At the RPBE at r²SCAN's lattice level, a nearest-neighbor Sc_Si–F_C pair in 4H-carborundum (4H, q = +1, Cs symmetry) shows an average distance between the defect F atom and 2 neighboring Si atoms of 1.903 Å.